Calculated properties

DFT-r2SCAN gives an In atom (bonded to 4 O; to 5 O without the defect; 2.41 Å from the defect) at an O vacancy with one H 2.0 Å away (charge -1; as H on metal; the missing O was bonded to 3 In and 1 Ga; the metals nearest to the vacant site are Ga at 1.8 Å, In at 1.8 Å, In at 2.2 Å, In at 2.4 Å and Ga at 3.8 Å) in amorphous phase of In-Ga-Zn-O with 3:2:1 cation stoichiometry (remark: not checked against measurements; a learned potential made the glass; it may ionize in a larger cell; metals trap two of the electrons, and in HSE06 such forms are almost never as stable as charge +1; without the cell's charged background, about 0.2 eV higher per unit of positive charge; with the core hole its sign may differ) an initial-state In 1s core-level shift (CLS) from the mean In binding energy in the defect-free film of 0.41 eV and an initial-state In 1s core-level binding energy shift relative to the same atom in the defect-free structure of 0.07 eV.

transition-state theory on HSE06-D3(BJ)//r²SCAN+rVV10 predicts that the etch step (*Ge)(*GeH)(*Si)Si(OH) + HF(g) + HF(g) → (*Ge)(*Si)SiF(OH) + *GeH2 + HF(g) (HF breaking the Si-Ge dimer bond, with a second HF as the proton's relay) on Si0.5Ge0.5(100) with coadsorbed OH (on every dimer Si) and H (on every dimer Ge) in an alternating-side pattern along the row (reactant geometry at Si: r(Si–O) = 1.66, r(Si–Si) = 2.36, r(Si–Ge) = 2.40 and 2.46 Å, scissile bond 2.46 Å, A_cell = 1.22 nm²) (remark: r2SCAN+rVV10 missed its lab check on barriers; a higher saddle may lie on the way; one random arrangement of the alloy) has a log10 of the elementary-step rate constant in s⁻¹ from the adsorbed state at T = 25 °C of -14.3, a log10 of the elementary-step rate constant in s⁻¹ from the adsorbed state at T = 250 °C of -2.7 and a log10 of the elementary-step rate constant in s⁻¹ from the adsorbed state at T = 600 °C of 3.5.

LAK with a full core hole on r²SCAN geometries gives an O atom (of a hydroxyl; neighbours Zn at 2.03 Å (which has 4 O), In at 2.22 Å (5 O), Ga at 2.27 Å (5 O); H at 0.975 Å; 0.98 Å from the defect) at interstitial H (charge +1; as a hydroxyl; nearest metals Zn at 2.2 Å, Zn at 2.4 Å, In at 2.6 Å, Zn at 2.6 Å and Ga at 2.9 Å) in amorphous phase of In-Ga-Zn-O with 1:3:2 cation stoichiometry (remark: such values missed their lab check; a learned potential made the glass) a defect-induced shift of the same atom's O K-edge onset of 1.35 eV and an O K-edge XAS spectral centroid relative to that of the same atom in the absence of the defect of 0.64 eV.

LAK on r²SCAN geometries predicts that a Zn atom (bonded to 5 O; to 4 O without the defect; 3.79 Å from the defect) at an O vacancy (charge 0; the missing O was bonded to 1 Ga and 3 Zn; nearest metals Zn at 1.2 Å, Ga at 1.9 Å, Zn at 2.3 Å, Zn at 2.6 Å and Zn at 3.6 Å) in amorphous phase of In-Ga-Zn-O with 2:1:2 cation stoichiometry (remark: such values missed their lab check; a learned potential made the glass) has a nuclear quadrupole coupling constant C_Q of ⁶⁷Zn of 21.0 MHz.

r²SCAN+rVV10//rev-vdW-DF2 predicts that the reaction Ti(N(CH3)2)3(Cp)* → Ti(cyclo[CCHCHCHCH])(N(CH3)2)3* + H* on Si-terminated C54-TiSi2(111) precovered with 2.8 (Cp) per nm² (surface cell area 1.82 nm²) (remark: the same calculation in rev-vdW-DF2 missed its lab check on clean surfaces' barriers) has a barrier height from the adsorbed reactant to the transition state of 1.82 eV and a TS energy vs. gas-phase reactant of 1.05 eV.

ωB97X-D3(BJ) predicts that a ligand-exchange intermediate for NbBr5(g) + BCl3(g) → NbBr4Cl(g) + BBrCl2(g) (spin singlet, original and newly formed bonds coexisting) has a B–Br distance (bond formed in the reaction) of 2.13 angstrom and a Mayer bond order for the boron–bromine bond established in the course of the reaction of 0.75.

RPBE//rev-vdW-DF2 predicts that ligand dissociation AlH2(N(CH3)3)* → AlH2* + N(CH3)3* on the Al/Ru-terminated (110) facet of RuAl has a barrier height from the adsorbed reactant to the transition state of 1.91 eV.

PBE0-D3(BJ)//ωB97X-D3(BJ) gives the oxidative addition RhCl(CO)2(g) + SiHCl3(g) → RhH(SiCl3)Cl(CO)2(g) (remark: the same calculation in ωB97M-V missed its lab check on transition metals' reaction enthalpies) a ΔH_rxn at 298 K of -90.2 kJ mol⁻¹.

HSE06-D3(BJ)//r²SCAN+rVV10 gives the reaction H2O(g) → OH* + H* (dissociative adsorption; OH goes to the Ga atom and H to the As atom) at the two atoms of one dimer (bare Ga and bare As) on c(4×4)α reconstruction of clean GaAs(001) (central member of a block of dimers, supercell area 1.28 nm²) (remark: not checked against measurements) a pre-reaction adsorption energy, negative when bound of -0.68 eV and a reaction energy relative to the separated reactants of -0.26 eV.

rev-vdW-DF2//r²SCAN+rVV10 predicts that Hf(NMe2)4 adsorbed on bare anatase TiO2(001) (adsorbed as the whole molecule, 0.78 per square nanometre) (remark: not checked against measurements; the real surface's reconstruction is left out; the surface is metastable, as it has a lower form; at best metastable, as a reacted form is lower in r2SCAN+rVV10; a bond of the surface opens) has an E_ad (negative values indicate attraction to the surface) of -3.99 eV.

r²SCAN ΔSCF on r²SCAN+rVV10 geometries predicts that an N atom (in C12H29N3Ta; bonded to 2 C and Ta, and to Hf of the surface) of the adsorbed product of the step O-H* + Ta(NtBu)(NEt2)3 → O-Ta(NtBu)(NEt2)2* + HNEt2 on OH-terminated m-HfO2(001) (7.6 bridging OH nm⁻²) (adsorbate coverage of 0.95 per nm²) (remark: not checked against measurements; the product may have lower forms) has a N 1s chemical shift referenced to N bonded to 2 C and Ta in gaseous tert-butylimidotris(diethylamido)tantalum of -0.08 eV, an initial-state part of the N 1s shift (relative to N bonded to 2 C and Ta in gaseous Ta(NtBu)(NEt2)3) of 0.86 eV and a final-state (screening) part of the N 1s shift (relative to N bonded to 2 C and Ta in gaseous Ta(NtBu)(NEt2)3) of -0.94 eV.

r²SCAN+rVV10 predicts that the reaction Si-O + CH3OH → Si-OCH3 + H-O of one molecule with one Si-O bond in Si22C22O33H66 model of organosilicate glass (SiCOH) with a methyl-to-silicon ratio of 1 (attack on Si bonded to 3 O and 1 C, cleaving one typical 1.63 Å bond to O that bridges 2 Si at 148°) (remark: this method missed its lab check on reaction energies; the glass is a bond-switching model) has a reaction Gibbs energy at 25 °C and 1 bar partial pressure of each gas of 0.69 eV, a reaction Gibbs energy at 400 °C and 1 bar partial pressure of each gas of 1.35 eV and a reaction Gibbs energy at 900 °C and 1 bar partial pressure of each gas of 2.18 eV.

LC-ωPBE-D3(BJ)/SMD//B3LYP-D4 predicts that Si(OH)2F–OSi(OH)3 + H3O⁺(aq) (Si–O acid hydrolysis, SiO2 cluster model) (no added explicit waters, c(etchant) = 1 mol dm⁻³, via an associative pathway) (remark: this method missed its lab check; with so few waters the separated reactants lie too high, so the etchant seems too reactive) has a G(reactant complex) − G(separated reactants) at 25 °C of -9.1 kJ mol⁻¹, a Gibbs free energy difference ΔG at 25 °C of transition state 1 (Si-O formation accompanied by H transfer) with respect to the sum of the isolated reactants of 88.0 kJ mol⁻¹, a Gibbs free energy change for forming the intermediate adduct from the separated reactants at 25 °C of 56.3 kJ mol⁻¹, a Gibbs free energy of TS2 (Si–O bond cleavage with H transfer) relative to the separated reactants at 25 °C of 73.7 kJ mol⁻¹ and a G_rel of the product complex (25 °C, reference: infinitely separated reactants) of 40.0 kJ mol⁻¹.

rev-vdW-DF2 predicts that the band of the bend of OH bonded to Si and Zn (one mode per cell) at the reacting site before the step Zn-O-H* + HfCl4 → Zn-O-HfCl3* + HCl (earlier: ZnMe2 binds at O-H and loses Me as CH4, then H2O replaces the grafted group's Me with OH, releasing CH4) on α-cristobalite SiO2(101) with a single-silanol density of 4.9 nm⁻² (cell area 1.6 nm²) (remark: such values missed their lab check in r2SCAN+rVV10) has a harmonic normal-mode frequency of 994 cm-1.

rev-vdW-DF2 predicts that gaseous Mn(tmeda)(C4H14NSi2)2 (C4H14NSi2 has SMILES C[SiH](C)[N-][SiH](C)C) (derived from the crystal (space group P21/c, 4 formula units per primitive cell)) has a dipole moment μ of 5.97 D and a d_avg(Mn–N) of 2.169 angstrom.

a mean-field microkinetic model on rev-vdW-DF2 (worse than guessing on published processes) gives thermal ALD of Ru on Ru(10-11) from Ru(C2H5)Cp(CO)2, then O3 (doses: 10 Pa for 2 s then 100 Pa for 10 s, with 5 s purges) (remark: this model missed its lab check; the model has no sink for the precursor's carbon, so any that stays limits growth; saturation is unsure, as dense layers rebuild the surface; self-limited growth) a net GPC (Ru, 200 °C) of 2.0 atoms/nm², a net GPC (Ru, 300 °C) of 3.1 atoms/nm² and a net GPC (Ru, 400 °C) of 4.2 atoms/nm².

DFT-r2SCAN predicts that Mg diffusion along the coincidence interface of Cu(111) with N-terminated wurtzite AlN(000-1) (13:9 coincidence cell, rotation angle 13.9°, AlN strained by -2.2% and -2.2%) (remark: this method missed its lab check; an idealized interface; the cell's two interfaces act on each other across the thin layer) has a sum of migration energy along [-101] and any defect formation energy of 1.30 eV, a sum of migration energy along [1-21] and any defect formation energy of 1.30 eV, a change in diffusion activation energy from bulk to boundary (direction of lowest activation energy) of -0.48 eV and a segregation-corrected activation energy difference, Q_gb + E_seg − Q_bulk (easiest direction) of -2.39 eV.

transition-state theory on HSE06-D3(BJ)//r²SCAN+rVV10 with a ωB97M-V cluster correction predicts that the reaction N-Ti(NMe2)3* + N2H4 → N-Ti(NMe2)2(NHNH2)* + HNMe2 (co-reactant's ligand exchange; following N-H* + Ti(NMe2)4 → N-Ti(NMe2)3* + HNMe2; the grafted Ti is bonded to one NH of the surface) on β-Si3N4(0001) surface with 6.0 NH2/nm² and 6.0 NH/nm² (1.50 nm² supercell) (remark: r2SCAN+rVV10 missed its lab check on barriers) has a log10 of the gas-surface reaction rate per available site (s⁻¹) at a reactant partial pressure of 1 Torr and 100 °C of -4.0, a log10 of the gas-surface reaction rate per available site (s⁻¹) at a reactant partial pressure of 1 Torr and 200 °C of -2.8, a log10 of the gas-surface reaction rate per available site (s⁻¹) at a reactant partial pressure of 1 Torr and 300 °C of -1.9, a log10 of the gas-surface reaction rate per available site (s⁻¹) at a reactant partial pressure of 1 Torr and 400 °C of -1.3, a log10 surface reaction rate constant (s⁻¹, from the adsorbed state, 100 °C) of 0.1 and a log10 surface reaction rate constant (s⁻¹, from the adsorbed state, 200 °C) of 2.8.

ωB97M-V//ωB97X-D3(BJ) predicts that the gas-phase dissociative ionization e⁻ + Y(iPr)Cl2 → YCl2 + iPr⁺ + 2 e⁻ (remark: not checked against measurements) has a thermochemical threshold at 0 K of 9.90 eV.

r²SCAN with a full core hole predicts that an O atom (neighbours Ga at 1.87 Å (which has 4 O), Ga at 1.99 Å (5 O), In at 2.06 Å (4 O); 3.91 Å from the defect) at an O vacancy (charge 0; the missing O was bonded to 3 Ga; nearest metals Ga at 1.4 Å, Ga at 1.9 Å, Ga at 2.3 Å, In at 3.4 Å and Ga at 3.7 Å) in amorphous In-Ga oxide (In:Ga = 1:1) (1 eV broadening, energy scale calibrated to ZnO's measured peak) (remark: such values missed their lab check; a learned potential made the glass) has an O K-edge absorption onset at a cross section of 0.25 Mb of 531.98 eV, a spectral centroid E_c of the oxygen K-edge absorption in the range 528 to 548 eV of 538.92 eV, an E_peak (O K-edge XAS, peak 1 of 5) of 533.8 eV, an O K-edge XAS peak position (peak 2 of 5) of 536.2 eV, an O K-edge absorption peak energy (3rd of 5 peaks) of 538.1 eV and an O K-edge XAS peak position (4th of 5 peaks) of 540.4 eV.

harmonic transition-state theory on rev-vdW-DF2 gives SiClI(a) → SiI(a) + Cl(a) on Ti5Si3(0001)-Si/Ti (remark: this method missed its lab check on barriers; the program warned about an electronic state; no saddle, and the path may rise further) a log10 of the forward rate coefficient in s⁻¹ at 200 °C of 10.3, a log10 of the forward rate coefficient in s⁻¹ at 300 °C of 10.8, a log10 of the forward rate coefficient in s⁻¹ at 400 °C of 11.1 and a 300 °C reverse rate constant per site at unit coverages, log10(k/s⁻¹) of 2.4.

DFT-PBEsol predicts that grain boundary diffusion of Ta along the Σ5 (210)[001] symmetric tilt grain boundary in fcc Ir (remark: the same calculation in r2SCAN missed its lab check) has an E_m(Ta_Ir–V_Ir) along [001] of 2.00 eV, an E_m(Ta_Ir–V_Ir) along [1-20] of 2.06 eV, a diffusion barrier of the Ta interstitial or interstitialcy along [001] of 1.99 eV and a diffusion barrier of the Ta interstitial or interstitialcy along [1-20] of 2.47 eV.

DFT-r2SCAN gives the C self-interstitial neighboring a substitutional Ge atom (C_{i}–Ge_{C}) in diamond (carbon) (charge +1, C1 but nearly Cs symmetry, local vibrational mode: the highest of 3 found about its light atoms, mainly a stretch of C-C) a harmonic isotope shift ν(¹³C) − ν(¹²C) for substitution of the defect C atom of -37.0 cm-1 and a Δω_harm (¹²C→¹³C, one C at 1.30 Å from defect C) of -30.1 cm-1.

r²SCAN+rVV10 predicts that the band of the symmetric C-H stretch of CH3 bonded to Ga (one mode per cell) at the reacting site after the step AlMe2* → AlMe* + Me* (earlier: AlMe3 monomer dissociates at its bond to Me) on bare amorphous InGaZnO4 (1.2 nm² cell) (remark: one small patch, and a learned potential made the glass; the product may have lower forms) has a d_avg of the bonds involved in the stretching mode of 1.092 angstrom and a longitudinal Cartesian force constant between the bonded atoms of 30.6 eV/Å².